Simulation summary

Formula	Symmetry	System	Functional	Energy of cleavage [J m-2]
At2Br	C2	sheet, 2 layers	rVV10	0.32